First-principles data

compound & case & theory & remark & C_Q (e²qQ/h) of ¹⁷O [MHz] \\
\hline
amorphous InGaZnO$_4$ with a low mass density of 4.75 g cm⁻³ & O atom (bonded to 1 In, 1 Ga and 1 Zn at 1.87 to 2.12 Å), quenched structure 4, no defects & LAK on r²SCAN geometries & such values missed their lab check; a learned potential made the glass & 4.46 \\